Computed values

a mean-field microkinetic model on optB88-vdW//rev-vdW-DF2 (worse than guessing on published processes) predicts that rhodium deposition on Rh(111) via successive Rh(EtCp)(chd) and (CH₃)₂NNH₂ thermal ALD half-cycles (doses: 10 Pa for 2 s then 100 Pa for 10 s, with 5 s purges, chd: 1,3-cyclohexadiene) (remark: this model missed its lab check; the model has no sink for the precursor's carbon, so any that stays limits growth; no growth of Rh, with solid C favoured; that may be false, as this functional puts deposition too far uphill) has a net Rh atom uptake per ALD cycle at 300 °C of 0.0089 atoms/nm².